## NiAl (Pm-3m), titanium diffusion by exchange with a vacancy, Ni-substitutional, in a pair with V_Ni, rich limits at Δμ<sub>i</sub> = 0 or zero vacancy formation energy, whichever is reached first, without other compounds
PBEsol on r²SCAN geometries results
remark: the same calculation in r2SCAN missed its lab check; an upper bound; diffusion in real samples may be far faster
activation energy of diffusion with equilibrium vacancies (Ni-rich): 3.65 eV
activation energy of diffusion with equilibrium vacancies (Al-rich): 2.54 eV

## surface-bound CH<sub>2</sub>CHCCH on PtSi (011) in the b < a < c axis setting, Si-terminated
optB88-vdW//rev-vdW-DF2 results
remark: the same calculation in rev-vdW-DF2 missed its lab check
adsorption energy (negative if bound): -2.84 eV
formation energy (against CH4(g) and H2(g)): 3.96 eV

## gas-phase dissociation IrCp2 → IrCp + Cp
ωB97M-V//ωB97X-D3(BJ) results
remark: not checked against measurements
bond dissociation energy at 0 K: 4.57 eV

## polar orthorhombic (Pca21) ZrO2 with Ce on 12.5% of the cation sites, stress-free, one quasi-random Zr28Ce4O64 cell
GGA-PBEsol results
remark: not checked against measurements
calculated band gap (counting any defect levels): 2.0 eV

## amorphous Ga2O3, O atom (neighbours Ga at 1.87 Å (which has 3 O), Ga at 1.88 Å (4 O), Ga at 1.89 Å (4 O); 3.4 Å from the defect) at an O vacancy holding one H (charge 0; as H on metal; the missing O was bonded to 3 Ga; nearest metals Ga at 1.7 Å, Ga at 1.9 Å, Ga at 2.5 Å, Ga at 3.3 Å and Ga at 3.3 Å)
HSE06 on r²SCAN geometries results
remark: a learned potential made the glass; this form is never the stable one in HSE06
net s spin on the atom (in its PAW sphere): 0.010 electrons
net p spin on the atom (in its PAW sphere): 0.050 electrons

## TS for H penetration into the Al/Sc-terminated Al<sub>3</sub>Sc(111) surface, the most weakly bound atom of an adsorbed layer of 10.3 H atoms/nm² (9 per cell), with the others left on the surface, between its most stable site up to 2.15 Å deep and that 2.15 to 4.3 Å deep
rev-vdW-DF2 results
vibrational frequency of H in the fixed host (lower of two modes across the path): 1096 cm⁻¹
vibrational frequency of H in the fixed host (higher of two modes across the path): 1284 cm⁻¹

## Sn on Ga's site with added F near the interface of amorphous SiO2 on amorphous InGaZnO4 (model 2), 2.5 Å into the amorphous InGaZnO4 from interface 1
HSE results
remark: one site in one model; shallow levels aren't counted; includes a wider rearrangement of the stack; its depth differs with its charge
stable charge with the Fermi level at the VBM of amorphous InGaZnO4: 2 e
stable charge with the Fermi level at the CBM of amorphous InGaZnO4: 0.00 e

## ZnInGaO<sub>4</sub> (R3m), substitutional platinum impurity at the indium site (Pt<sub>In</sub>), ordered model, q = +1, n<sub>def</sub> = 1×10²⁰ cm⁻³, without phonon-carrier scattering
PBEsol (partly with r²SCAN force constants) + T-matrix and Boltzmann transport results
remark: the same calculation in r2SCAN missed its lab check on dopants that give free carriers; the defect's scattering is probably a little low; the real, disordered material conducts heat much less well
mean phonon-defect scattering rate from the force-constant change alone (0.5 THz): 0.0093 ns⁻¹
mean phonon-defect scattering rate from the force-constant change alone (1 THz): 0.14 ns⁻¹
mean phonon-defect scattering rate from the force-constant change alone (1.5 THz): 0.77 ns⁻¹
mean phonon-defect scattering rate from the force-constant change alone (2 THz): 4.2 ns⁻¹
mean phonon-defect scattering rate from the force-constant change alone (3 THz): 23 ns⁻¹
mean phonon-defect scattering rate from the force-constant change alone (4 THz): 53 ns⁻¹

## isolated neutral Mn–Co diatomic system, lowest state found, referenced to the free atoms
scalar-relativistic Hartree-Fock results
remark: not checked against measurements
interaction energy (0.25 Å apart): 7368.2 eV
interaction energy (0.3 Å apart): 4739.2 eV
interaction energy (0.35 Å apart): 3221.3 eV
interaction energy (0.4 Å apart): 2287.6 eV
interaction energy (0.45 Å apart): 1603.3 eV
interaction energy (0.5 Å apart): 1115.1 eV

## MoC (P-6m2), copper diffusion by exchange with a vacancy, Mo-substitutional, in a pair with V_Mo, rich limits at Δμ<sub>i</sub> = 0 or zero vacancy formation energy, whichever is reached first, without other compounds
optB86b-vdW on r²SCAN geometries results
remark: the same calculation in r2SCAN missed its lab check; diffusion in real samples may be far faster
activation energy of diffusion with equilibrium vacancies (Mo-rich): 8.43 eV
activation energy of diffusion with equilibrium vacancies (C-rich): 7.98 eV

## layer of atomic H on the Mo(110) surface, θ_H = 10.7 atoms/nm²
BEEF-vdW on rescaled rev-vdW-DF2 geometries results
remark: the same calculation in rev-vdW-DF2 missed its lab check on pure metals
mean adsorption energy per H atom (H taken from gaseous ½ H2, negative if exothermic): -0.55 eV

## gaseous Sc(OMe)3⁺, doublet, cation of: trimethoxoscandium
ωB97X-D3(BJ) results
zero-point energy: 3.319 eV

## hydroxylated α-cristobalite SiO<sub>2</sub>(101) with 4.9 single silanols per nm², reaction O-Zr(NEtMe)3* + NH3 → O-Zr(NH2)(NEtMe)2* + HNEtMe (co-reactant's ligand exchange; following O-H* + Zr(NEtMe)4 → O-Zr(NEtMe)3* + HNEtMe; the grafted Zr is bonded to one O and one OH of the surface), cell cross-section 1.63 nm² parallel to the surface
transition-state theory on r²SCAN+rVV10 results
remark: this method missed its lab check on barriers; a lower path may exist; the products lie above the transition state
log10 of the rate of crossing the barrier in s⁻¹ (from the gas at 1 Torr, per free site, 100 °C): 4.8
log10 of the rate of crossing the barrier in s⁻¹ (from the gas at 1 Torr, per free site, 200 °C): 4.1
log10 of the rate of crossing the barrier in s⁻¹ (from the gas at 1 Torr, per free site, 300 °C): 3.7
log10 of the rate of crossing the barrier in s⁻¹ (from the gas at 1 Torr, per free site, 400 °C): 3.4
log10 of the rate constant of crossing the barrier in s⁻¹ (from the adsorbed state, 100 °C): 4.8
log10 of the rate constant of crossing the barrier in s⁻¹ (from the adsorbed state, 200 °C): 6.4

## isolated neutral Sc–Fe diatomic system, lowest state found, referenced to the free atoms
scalar-relativistic PBE0 results
remark: not checked against measurements
interaction energy (1.8 Å apart): -0.715 eV

## wurtzite AlN, substitutional phosphorus impurity at the nitrogen site (P<sub>N</sub>), charge state q = 0
PBEsol (partly with r²SCAN force constants) + T-matrix results
remark: not checked against measurements
resonant phonon-scattering frequency: 4.9 THz

## diamond (C), substitutional sulfur atom (S<sub>C</sub>), charge state +1, 1 unpaired electron, free-carrier scattering neglected, defect concentration 1 × 10²⁰ cm⁻³
r²SCAN + T-matrix and Boltzmann transport results
remark: this method missed its lab check on dopants that give free carriers; leaves out scattering by the defect's spin or reorientation
lattice thermal conductivity at 200 K: 1140 W/(m K)
lattice thermal conductivity at 400 K: 476 W/(m K)
lattice thermal conductivity at 600 K: 397 W/(m K)

## amorphous In-Ga-Zn oxide (In:Ga:Zn = 1:2:1), O atom (bonded to 2 In, 1 Ga and 1 Zn; 3.56 Å from the defect) at interstitial H (charge -1; as H on metal; nearest metals Zn at 1.5 Å, Ga at 2.1 Å, In at 3.3 Å, Zn at 3.4 Å and Ga at 3.5 Å)
LAK on r²SCAN geometries results
remark: such values missed their lab check; a learned potential made the glass; usually not the lowest form at this charge; includes a lasting rearrangement of the glass; the sign means little, as η is near 1
quadrupole coupling C_Q of ¹⁷O: -2.88 MHz

## clean (110) surface of tungsten, reaction HfCp(OMe)3 → HfC8H12O3* + H* + H* (in which further bonds part too; HfCp(OMe)3 = (cyclopentadienyl)trimethoxohafnium), surface cell area 1.13 nm², p = 10 Pa
transition-state theory on optB88-vdW//r²SCAN+rVV10 results
remark: r2SCAN+rVV10 missed its lab check on sticking probabilities; other bonds change too; with estimated vibrations
log10 of the reverse rate constant in s⁻¹ (250 °C): -12.4

## Mg_Pd defect 3.9 Å below the Pd(100) surface
rev-vdW-DF2 results
remark: this method missed its lab check on pure metals
substitution energy (Mg taken from solid Mg, Pd returned to solid Pd): -2.14 eV

## pristine (-111) facet of m-ZrO<sub>2</sub>, surface Zr atom (bonded to 6 O, and to O of the adsorbate; 1.2 Å below the adsorbate-free surface's top heavy atom) beside reacted H2O (split into OH (on Zr) and H (on O)), adsorbed at a surface density of 0.75 × 10¹⁴ per cm²
HSE06 ΔSCF on r²SCAN+rVV10 geometries results
remark: its lab check passed, but had no case like this; other products may be lower; less sure for a transition metal in a compound
core-level Zr 3d5/2 binding-energy shift (relative to the substrate's own line): -0.17 eV

## β-Si<sub>3</sub>N<sub>4</sub>, antisite nitrogen on the silicon sublattice (N<sub>Si</sub>), charge 0, C1 symmetry, local vibrational mode: the 3rd highest of 3 found about its light atoms, mainly a stretch of N-N, in a phonon gap
RPBE at r²SCAN's lattice results
remark: its lab check passed, but had no case like this; further local modes may be missing; may lie within the host's longitudinal optical band
harmonic wavenumber: 766 cm-1

## the aqueous conversion of [Zn(HPO4)(H2O)5] (octahedral, singlet, ligand bound by 1 phosphoryl O, protonated at phosphoryl O) to [Zn(HPO4)(H2O)4] (trigonal bipyramidal, singlet, ligand bound by 1 phosphoryl O, protonated at phosphoryl O), balanced by liquid water; ligand, in any protonation state: phosphate
LC-ωPBE-D3(BJ)/SMD//B3LYP-D4 with no outer waters results
remark: not checked against measurements
standard Gibbs energy change at 25 °C: 2.6 kJ/mol

## a-SiC:H (42 at.% H, Si<sub>40</sub>C<sub>44</sub>H<sub>60</sub>), reaction Si-H + H2O → Si-OH + H2 of one molecule with one Si-H bond, minimum from a search over such bonds
rev-vdW-DF2 on r²SCAN+rVV10 geometries results
remark: barely checked against measurements; the glass is a bond-switching model; probably about 0.2 eV too low, to judge by coupled cluster on molecules
transition-state energy (relative to the free gas and the empty glass): 1.19 eV

## sublimation 1/2 Ga2(C4H7O2)2(Et)4(s) → GaC8H17O2(g) (C4H7O2 has SMILES CC(=O)C(C)[O-]), molecular crystal, P-1, Z = 2 per primitive cell, hypothetical packing taken from the Al analogue, ordered model of a disordered structure
PBE0-D4//rev-vdW-DF2 results
remark: the same calculation in rev-vdW-DF2 missed its lab check on differences between like compounds
static sublimation energy (no vibrations): 116.8 kJ/mol
sublimation enthalpy at 298 K (estimated as the static energy minus 2RT): 111.8 kJ/mol

## an extra Al atom in amorphous Ta3N5, charge +3, mean over cells
RPA on r²SCAN's orbitals results
remark: not checked against measurements; a learned potential made the glass; a lower path may be missing; from 1 of 2 cells
change from r2SCAN in the barrier to migrate 10 Å from its lowest site: -0.16 eV

## SiH<sub>3</sub>Cl adsorbed on Cl-terminated Si(100)-(2×1) with one Cl per dimer atom, non-dissociative adsorption, θ = 0.85 nm⁻²
r²SCAN+rVV10 results
deformation energy of the surface: 0.00 eV
deformation energy of the adsorbate: 0.00 eV
interaction energy of the deformed adsorbate and surface: -0.20 eV
nonlocal dispersion term of the adsorption energy: -0.13 eV
zero-point energy change on adsorption: 0.02 eV
highest harmonic wavenumber of the adsorbate: 2261 cm-1

## clean p(2×2)-reconstructed Ge(100) surface with buckled dimers, etch step CH3Cl(g) → CH3 (on 1 Ge) + Cl (on 1 Ge) (CH3Cl breaking its C-Cl bond), simulation cell with a 1.28 nm² cross-section parallel to the surface
transition-state theory on r²SCAN+rVV10 results
remark: not checked against measurements
log10 of the rate of crossing the barrier in s⁻¹ (from the gas at 1 Torr, per free site, 250 °C): 4.3
log10 of the rate of crossing the barrier in s⁻¹ (from the gas at 1 Torr, per free site, 600 °C): 3.6
log10 of the rate constant of crossing the barrier in s⁻¹ (from the adsorbed state, 25 °C): 7.7
log10 of the rate constant of crossing the barrier in s⁻¹ (from the adsorbed state, 250 °C): 9.6
log10 of the rate constant of crossing the barrier in s⁻¹ (from the adsorbed state, 600 °C): 10.6

## rutile TiO<sub>2</sub> with 2 Ti replaced by Ga and 1 oxygen vacancy in a supercell of 8 formula units, film orientation: (001), biaxial strain: -2%, space group: Cm, configuration: lowest in energy found, axes: ideal rutile cell with a ≤ b
r²SCAN+rVV10 results
remark: this method missed its lab check; functionals disagree on whether it's polar; r2SCAN+rVV10 missed a lab check of how strain shifts anatase's soft mode; undoped rutile TiO2 comes out much too soft
soft-mode frequency along a: 33 cm-1
soft-mode frequency along b: 33 cm-1
soft-mode frequency along c: 136 cm-1
soft-mode share of the ionic permittivity along a: 0.50
soft-mode share of the ionic permittivity along b: 0.50
soft-mode share of the ionic permittivity along c: 0.21

## SiC (F-43m), Si on C's site at the extrinsic stacking fault on (111), charge 0
r²SCAN results
distance from Si to its nearest atom (on the site nearest the fault plane): 2.149 Å
distance from Si to its nearest atom (far from the fault): 2.146 Å
relaxation volume (far from the fault): 15.8 Å³

## gas-phase dissociation GeH3(SiMe3) → GeH3 + SiMe3
r²SCAN-D4//ωB97X-D3(BJ) results
remark: not checked against measurements
bond dissociation energy at 0 K: 3.05 eV

## cleavage of the W(CO)<sub>2</sub>–N<sub>2</sub> bond in gas-phase W(CO)<sub>2</sub>(N<sub>2</sub>)
B2GP-PLYP-D3(BJ)//ωB97X-D3(BJ) results
remark: not checked against measurements
bond dissociation energy at 0 K: 1.60 eV

## SiH<sub>3</sub>N(CH<sub>3</sub>)<sub>2</sub> + Al(C<sub>2</sub>H<sub>5</sub>)<sub>3</sub> → SiH<sub>2</sub>(CH<sub>2</sub>CH<sub>3</sub>)(N(CH<sub>3</sub>)<sub>2</sub>) + AlH(C<sub>2</sub>H<sub>5</sub>)<sub>2</sub> ligand-transfer reaction in the gas phase
r²SCAN-D4//ωB97X-D3(BJ) results
remark: not checked against measurements
activation enthalpy at 298 K (from separated reactants, singlet path): 30.2 kJ/mol